First-principles data

compound	system	functional	remark	result
SiO₂ model cluster SiF₃-OSi(OSiH₃)₃ at the first transition state of its silicon–oxygen bond cleavage by H₃PO₄ in aqueous medium	3 further explicit waters, etchant at 1 mol/L, associative path; at this point: Si-O forms	ωB97M-V/SMD//B3LYP-D4	-	Si-O Wiberg bond order (bond to the leaving group) 0.74; intrinsic atomic orbital charge on the central Si 2.08 e; intrinsic atomic orbital charge on the leaving O -1.01 e; Si-O Wiberg bond order (forming bond) 0.22
an isolated pair of neutral Co and Cu atoms	lowest electronic state found, positive if the Cu end is positive	scalar-relativistic r2SCAN	-	dipole moment (2 Å apart) -0.81 D
gaseous TiCpH2⁺	rearranged, cation of: (cyclopentadienyl)dihydridotitanium	ωB97M-V//ωB97X-D3(BJ)	-	ground-state spin multiplicity 3
gas-phase reaction SnCl3(NEtMe) → SnHCl3 + MeN=CHMe	-	ωB97M-V//PBE0-D3(BJ)	not checked against measurements	activation enthalpy at 298 K (one step) 220.4 kJ/mol; Gibbs energy of activation at 298 K and 1 bar (one step) 221 kJ/mol; Gibbs energy of activation at 500 K and 1 bar (one step) 222 kJ/mol; Gibbs energy of activation at 700 K and 1 bar (one step) 222 kJ/mol
polar orthorhombic (Pca21) ZrO₂ with Ca on 6.25% of the cation sites and W on 6.25% of the cation sites	zero external stress, random alloy modelled by one Zr₂₈Ca₂W₂O₆₄ SQS	DFT-PBEsol	not checked against measurements	mean optical permittivity 5.57
second intermediate in the aqueous cleavage of the Si-O bond of Si(CH2SiH3)(OH)2-OSiH3 (a cluster model of a low-k film or a silane's monolayer) by HF2⁻	3 further explicit waters, etchant at 1 mol/L, associative path; at this point: adduct	ωB97M-V/SMD//B3LYP-D4	-	Si-O Wiberg bond order (bond to the leaving group) 0.52; intrinsic atomic orbital charge on the central Si 1.80 e; intrinsic atomic orbital charge on the leaving O -1.02 e; Si-F Wiberg bond order (new bond) 0.41
unpassivated silicon (100) in the p(2×2) tilted-dimer structure	surface Si atom (bonded to 3 Si, and to N of the adsorbate; 0.4 Å below the adsorbate-free surface's top heavy atom) beside intact adsorbed pyridine, at a coverage of 0.85/nm²	r2SCAN on r2SCAN+rVV10 geometries	-	Bader charge of Si (ground state) 0.32 e; Bader charge of Si (with the core hole, counting its charge) -0.49 e
amorphous SiO₂ with 4.1×10¹⁴ OH/cm²	reaction O-H* + MoO2Br2 → O-MoO2Br* + HBr, 1.45 nm² supercell	optB88-vdW//r2SCAN+rVV10	r2SCAN+rVV10 missed its lab check on barriers; one patch of a glass that a learned potential made; the slab has a lower form	activation barrier (from the adsorbed state) 1.07 eV; transition-state energy (relative to the separated reactants) 0.01 eV
gas-phase elimination of an atomic chlorine anion from NbCl₅(OH₂)⁻ to leave NbCl₄(OH₂)	-	ωB97M-V//ωB97X-D3(BJ)	not checked against measurements	dissociation energy at 0 K 2.40 eV
O_i at the Σ3 (112)[11̄0] STGB in CsCl-type RhAl	Γ = 1/0.87 atoms/nm²	DFT (r2SCAN)	not checked against measurements	Rice-Wang change in the work of separation per solute atom (negative if embrittling) (solute at its most stable site on either fracture surface) -1.62 eV; change in the work of separation per area (solute at its most stable site on either fracture surface) -0.30 J/m²; free-surface segregation energy from an interstitial site in bulk RhAl (negative if bound) (solute at its most stable site on either fracture surface) -3.35 eV
a-GaZnO (Ga:Zn = 1:5)	Ga atom (neighbours O at 1.82, 1.83, 1.85 and 1.94 Å; nearest metal Zn at 2.99 Å; 3.6 Å from the defect) at interstitial H (charge +1; as a hydroxyl; nearest metals Zn at 2.6 Å, Zn at 2.7 Å, Zn at 2.8 Å, Zn at 3.0 Å and Zn at 3.0 Å)	r2SCAN ΔSCF	not checked against measurements; a learned potential made the glass; includes a lasting rearrangement of the glass; without the cell's charged background, about 0.2 eV higher per unit of positive charge	core-level Ga 2p binding-energy shift (relative to its element's mean in the defect-free film) -0.18 eV
product complex of the gas-phase reaction Si(CH3)2(N(CH3)2)2 + Si(NH2)(OSiH3)3 → Si(CH3)2(N(CH3)2)(NHSi(OSiH3)3) + HN(CH3)2	singlet; second reactant: a molecular model of an amino group on oxide; surface modeled: silicon oxynitride	PW6B95-D3(BJ)//ωB97X-D3(BJ)	not checked against measurements	enthalpy at 298 K relative to the separated reactants -63.6 kJ/mol
substitutional Cl at the O site in low-density amorphous InGaZnO₄ (ρ = 5.24 g/cm³)	O site, first coordination shell in the undefected structure: 2 Ga (1.82, 1.89 Å) + 1 Zn (2.03 Å)	DD-PBE0	a learned potential made the glass; not checked against measurements; one site in one model	reaction energy of filling the O vacancy (negative if favourable) (from ½Cl2, charge 0 when empty and +1 when filled, Fermi level at the conduction band minimum) -2.57 eV; reaction energy of filling the O vacancy (negative if favourable) (from ½Cl2, charge +2 when empty and +1 when filled, Fermi level at the conduction band minimum) -3.00 eV
single gas-phase pair of neutral Ba and Re atoms	zero of energy at infinitely separated atoms, lowest electronic state obtained	scalar-relativistic MP2	not checked against measurements; lacks spin-orbit coupling, which matters here	interaction energy (2.2 Å apart) 0.143 eV; interaction energy (2.4 Å apart) 0.131 eV
AlN(101̄0) clean surface	neutral C atom on N's site, 1.23 nm² surface cell	r2SCAN+rVV10	-	mean length of the C atom's bonds to the host (in the top atomic layer) 1.91 Å; mean length of the C atom's bonds to the host (in the second atomic layer) 1.94 Å; mean length of the C atom's bonds to the host (in the third atomic layer) 1.97 Å; mean length of the C atom's bonds to the host (in the fourth atomic layer) 1.96 Å; mean length of the C atom's bonds to the host (in the sixth atomic layer) 1.96 Å
clean TiN(100) surface after uptake of 1.4 Br atoms/nm²	reaction 1/2 Br2(g) → Br(surface), 0.71 nm² surface cell	r2SCAN+rVV10	not checked against measurements	mean reaction energy (from zero up to this coverage) -2.54 eV
the gas-phase dissociative ionization e⁻ + SbCl2Br → SbClBr⁺ + Cl + 2 e⁻	-	PBE0-D3(BJ)//ωB97X-D3(BJ)	not checked against measurements	thermochemical threshold energy at 0 K 11.53 eV
clean Mo(110)	reaction C6H6N* + H2O → aniline + OH* at a full inhibitor layer of aniline (bound by aniline → C6H6N* + ½ H2; 2.6 per nm²), surface cell area 1.54 nm², p = 10 Pa	transition-state theory on r2SCAN+rVV10	this method missed its lab check on layers' densities and losses; the loss may only thin the layer	log10 of the net rate per site in s⁻¹, ignoring competing reactions (150 °C) -17.9; log10 of the net rate per site in s⁻¹, ignoring competing reactions (250 °C) -12.9; log10 of the net rate per site in s⁻¹, ignoring competing reactions (350 °C) -9.6; log10 of the net rate per site in s⁻¹, ignoring competing reactions (450 °C) -7.2
cleavage of an isolated Ag(CO)⁺ ion into CO⁺ and a neutral silver atom	-	ωB97M-V//ωB97X-D3(BJ)	not checked against measurements	dissociation energy at 0 K 7.93 eV
water attack on cluster-modeled GeO₂ (GeCl₃-OGeH₃) with Ge-O bond rupture in aqueous solution	associative reaction in pure water with 3 more waters included explicitly	r2SCAN-D4/SMD//B3LYP-D4	this method missed its lab check; in ωB97M-V/SMD it lies below a neighboring minimum, so is no barrier from that side	Gibbs energy of the third transition state relative to the separated reactants (H transfer, 25 °C) 13.6 kJ/mol
a-InGaZnO (In:Ga:Zn = 5:1:6)	Zn atom (bonded to 4 O at 1.89 to 2.12 Å), undefected host, quenched structure no. 3	LAK on r2SCAN geometries	such values missed their lab check; a learned potential made the glass	quadrupole coupling C_Q of ⁶⁷Zn 28.0 MHz
one-third dissociated H₂S monolayer on zinc-blende ZnS(110) (one molecule per surface Zn, fragments SH and H)	band of the Zn-S stretch of SH bonded to Zn (2 modes per cell), cell area 1.2 nm²	DFT-PBEsol	not checked against measurements; rough, from few k-points	infrared intensity (per cell, summed over both in-plane directions) 76 km/mol
single W atom adsorbed on Ru(101̄0)	-	RPBE	the same calculation in r2SCAN+rVV10 missed its lab check on metal adatoms; the program warned about an electronic state; the slab's magnetism may be an artefact	adsorption energy from the free atom (negative if bound) -6.444 eV
dissociative electron ionisation of an isolated Bi(SH)₃ molecule into Bi(SH)₂⁺, neutral SH and 2 outgoing electrons	-	PBE0-D3(BJ)//ωB97X-D3(BJ)	not checked against measurements	thermochemical threshold energy at 0 K 9.61 eV
decomposition of adsorbed cyclo[CH₂CH₂CH₂CHCH₂CH₂CHCH] to adsorbed 1,5-cyclooctadiene and adsorbed H on Rh(111)	cod: 1,5-cyclooctadiene	rev-vdW-DF2	this method missed its lab check	activation barrier from the adsorbed reactant 0.46 eV
third transition state in the aqueous cleavage of the Ge-O bond of Ge(OH)3-OSiH3 (a cluster model of SiGe's oxide) by HF with H3O⁺	3 further explicit waters, etchant at 1 mol/L, its parts already together, associative path; at this point: Ge-O breaks	ωB97M-V/SMD//B3LYP-D4	-	Ge-O Wiberg bond order (bond to the leaving group) 0.09; intrinsic atomic orbital charge on the central Ge 1.84 e; intrinsic atomic orbital charge on the leaving O -0.89 e
O vacancy with added H near the interface of amorphous HfO2 on monolayer WSe2	within non-crystalline HfO₂, 2.0 Å from interface no. 1	TASK	one site in one model; the passivant doesn't stay bonded at the defect; a nearby site is lower; a lower state of another sort isn't counted; includes a wider rearrangement of the stack; an unsure charge correction; the same calculation in HSE06 missed its lab check	transition level above valence band of monolayer WSe2 (+3/+1) 0.64 eV
O atom loss from gaseous PbOF₂ to form PbF₂	-	r2SCAN-D4//ωB97X-D3(BJ)	not checked against measurements	bond dissociation energy at 0 K 0.71 eV
Ti in place of one Cu atom in the top plane of the Cu(100) surface	-	BEEF-vdW on rescaled rev-vdW-DF2 geometries	the same calculation in rev-vdW-DF2 missed its lab check on pure metals; magnetic, but relaxed without spin	substitution energy (Ti taken from solid Ti, Cu returned to solid Cu) 0.77 eV; segregation energy (from the like site 5.4 Å deep, negative if this site is favored) 0.61 eV
dissociative electron ionisation of an isolated NbCl₅(NH₃) molecule into NbCl₅⁺, neutral NH₃ and 2 outgoing electrons	-	ωB97M-V//ωB97X-D3(BJ)	not checked against measurements	thermochemical threshold energy at 0 K 11.29 eV
freestanding Hf₀.₅Zr₀.₅O₂ membrane with (1̄01) faces and 8 cation layers, derived from the monoclinic P21/c polymorph	Hf and Zr alternate layer by layer, nitrogen incorporated on each face as 1 × (2 N for 3 O) per 35 Å²	r2SCAN+rVV10	not checked against measurements	mean cation Bader charge in cation layer 1 (counted from the surface, mean of both faces) 2.50 e; mean cation Bader charge in cation layer 2 (counted from the surface, mean of both faces) 2.55 e; mean cation Bader charge in cation layer 3 (counted from the surface, mean of both faces) 2.63 e; mean cation Bader charge in cation layer 4 (counted from the surface, mean of both faces) 2.67 e
single gas-phase pair of neutral Nb and Bi atoms	lowest-energy state found, zero impact parameter, as a function of c.m. collision energy	scalar-relativistic MP2	not checked against measurements; lacks spin-orbit coupling, which matters here; less sure, as one determinant describes the pair poorly	distance of closest approach (at 30 eV) 1.572 Å